compound	case	theory	remark	-1/-2 trap level above the valence band edge of amorphous HfO₂ [eV]
near-interfacial O_i defect in an a-HfO₂/a-SiO₂ stack	located 1.0 Å from interface 2 within a-HfO₂, at q = +2 bonded to 2 Hf + 1 O, at q = -2 bonded to 2 Hf + 1 Si	TASK	one site in one model; a metastable level in HSE06; the defect moves or rebonds away from this site; not converged with the cell's size; the same calculation in HSE06 missed its lab check	1.18